Simulation summary

Compound  System  Functional  Remark  Result
wurtzite Al0.75Sc0.25N with Ca on 4.17% of the cation sites and Hf on 4.17% of the cation sites  stress-free, one quasi-random Al32Sc12Hf2Ca2N48 cell, single domain  PBEsol  not checked against measurements  elastic constant C11 283 GPa; elastic constant C12 145 GPa; elastic constant C13 128 GPa; elastic constant C33 203 GPa; elastic constant C44 91 GPa
wz-AlN with a cation-site Sc concentration of 33.3%  fully relaxed, single Al32Sc16N48 SQS, single domain  LDA  -  elastic constant C11 311 GPa; elastic constant C12 160 GPa; elastic constant C13 142 GPa; elastic constant C33 187 GPa; elastic constant C44 102 GPa
wurtzite AlN:C,O (4.17% C and 4.17% O on an anion-site basis)  fully relaxed Al48C2N44O2 supercell, single-domain  r2SCAN+rVV10  not checked against measurements  elastic constant C11 398 GPa; elastic constant C12 139 GPa; elastic constant C13 107 GPa; elastic constant C33 365 GPa; elastic constant C44 120 GPa
ferroelectric Pca21-phase ZrO2 with uncompensated V_O (3.12% of O sites)  Zr32O62 cell, single-domain (001) film at 0% equibiaxial strain, index 1 for the long axis and 3 for the direction of polarization with respect to fluorite  r2SCAN+rVV10  not checked against measurements  elastic constant C11 371 GPa; elastic constant C22 370 GPa; elastic constant C33 335 GPa; elastic constant C23 117 GPa; elastic constant C13 108 GPa; elastic constant C12 149 GPa
wurtzite GaN doped with Sc (25% of all cation sites), with the dopants restricted to alternating c-planes  fully relaxed Ga36Sc12N48 supercell, single-domain  r2SCAN  not checked against measurements  elastic constant C11 302 GPa; elastic constant C12 129 GPa; elastic constant C13 113 GPa; elastic constant C33 291 GPa; elastic constant C44 74 GPa
polar Pca2₁ ZrO2 containing Sr on 6.25% of cation sites together with compensating O-site vacancies on 3.12% of O sites  (001) film with εxx = εyy = 0% in the film plane, one quasirandom Zr30Sr2O62 supercell, monodomain, index 1 for the long axis, index 3 for the polarization direction relative to fluorite  r2SCAN+rVV10  not checked against measurements  elastic constant C11 339 GPa; elastic constant C22 334 GPa; elastic constant C33 340 GPa; elastic constant C23 111 GPa; elastic constant C13 107 GPa; elastic constant C12 133 GPa
wurtzite AlN with Ca on 6.25% of the cation sites and compensating vacancies on 2.08% of the N sites  stress-free, one quasi-random Al45Ca3N47 cell, single domain  r2SCAN+rVV10  not checked against measurements  elastic constant C11 341 GPa; elastic constant C12 122 GPa; elastic constant C13 88 GPa; elastic constant C33 283 GPa; elastic constant C44 104 GPa
wz-Al0.83Sc0.17N with a cation-site Ga concentration of 50%  fully relaxed, single Ga24Al16Sc8N48 SQS, single domain  HSE06  not checked against measurements  elastic constant C11 334 GPa; elastic constant C12 140 GPa; elastic constant C13 117 GPa; elastic constant C33 310 GPa; elastic constant C44 95 GPa
polar orthorhombic (Pca21) Hf0.5Zr0.5O2 with Ti on 6.25% of the cation sites  (111) film at -3% biaxial strain, one quasi-random Hf15Zr15Ti2O64 cell, single domain, axis 1 the long one and 3 along the polarization as counted from fluorite  r2SCAN  not checked against measurements  elastic constant C11 434 GPa; elastic constant C22 418 GPa; elastic constant C33 393 GPa; elastic constant C23 138 GPa; elastic constant C13 134 GPa; elastic constant C12 180 GPa
polar orthorhombic (Pca21) ZrO2 with Gd on 3.12% of the cation sites and Nb on 3.12% of the cation sites  stress-free, one quasi-random Zr30GdNbO64 cell, single domain, axis 1 the long one and 3 along the polarization as counted from fluorite  LDA  not checked against measurements  elastic constant C11 393 GPa; elastic constant C22 388 GPa; elastic constant C33 364 GPa; elastic constant C23 132 GPa; elastic constant C13 126 GPa; elastic constant C12 163 GPa
wurtzite AlN with Gd on 33.3% of the cation sites  (0001) film at -3% biaxial strain, one quasi-random Al32Gd16N48 cell, single domain  r2SCAN  not checked against measurements  elastic constant C11 252 GPa; elastic constant C12 133 GPa; elastic constant C13 125 GPa; elastic constant C33 285 GPa; elastic constant C44 46 GPa
wurtzite AlN co-doped with Zn (8.33% of cation sites) and Ti (8.33% of cation sites)  (0001) film, +3% epitaxial strain, one Al40Zn4Ti4N48 SQS supercell, single-domain state  r2SCAN+rVV10  not checked against measurements  elastic constant C11 326 GPa; elastic constant C12 107 GPa; elastic constant C13 112 GPa; elastic constant C33 243 GPa; elastic constant C44 121 GPa
Pca21-phase Hf0.5Zr0.5O2 doped with 12.5% Y and 6.25% Ti (cation-site basis) and containing 3.12% compensating O vacancies (O-site basis)  σ = 0, Hf13Zr13Y4Ti2O62 SQS (one configuration), monodomain, direction 1 = longest axis, direction 3 = +P defined from the fluorite structure  r2SCAN  not checked against measurements  elastic constant C11 343 GPa; elastic constant C22 388 GPa; elastic constant C33 390 GPa; elastic constant C23 128 GPa; elastic constant C13 105 GPa; elastic constant C12 136 GPa
wurtzite Al0.75Sc0.25N with 6.25% Be on the cation sublattice compensated by V_N on 2.08% of N sites  fully relaxed, single Al33Sc12Be3N47 SQS, single domain  r2SCAN+rVV10  not checked against measurements  elastic constant C11 296 GPa; elastic constant C12 131 GPa; elastic constant C13 119 GPa; elastic constant C33 242 GPa; elastic constant C44 94 GPa
polar orthorhombic (Pca21) Hf0.5Zr0.5O2 with Sn on 12.5% of the cation sites  stress-free, one quasi-random Hf14Zr14Sn4O64 cell, single domain, axis 1 the long one and 3 along the polarization as counted from fluorite  r2SCAN  not checked against measurements  elastic constant C11 245 GPa; elastic constant C22 379 GPa; elastic constant C33 365 GPa; elastic constant C23 111 GPa; elastic constant C13 45 GPa; elastic constant C12 92 GPa
wurtzite GaN co-doped with Ca (16.7% of cation sites) and Ge (16.7% of cation sites)  fully relaxed, single Ga32Ca8Ge8N48 SQS, single domain  LDA  not checked against measurements  elastic constant C11 277 GPa; elastic constant C12 125 GPa; elastic constant C13 103 GPa; elastic constant C33 283 GPa; elastic constant C44 72 GPa